Simulation summary

At the LAK + defect scattering theory level, Si_Rh in cubic Rh (Fm-3m) shows a residual resistivity in the dilute limit of 3.34 μΩ cm per at.%. At the HSE level, Rh_Ga in monoclinic InGaZnO₄ (P2/m) (Ga and Zn ordered in rows, charge +1, spin 1/2, about Cs symmetry, nucleus: O with 1 Rh at 1.99 Å and 3 In at 2.22 to 2.28 Å, 1.99 Å from the atom with the most spin) shows a principal ¹⁷O hyperfine value (smallest in size) of -1.27 MHz, a principal ¹⁷O hyperfine value (middle in size) of 2.42 MHz, a principal ¹⁷O hyperfine value (largest in size) of -5.16 MHz and a core-polarization part of the isotropic ¹⁷O hyperfine coupling of -0.12 MHz.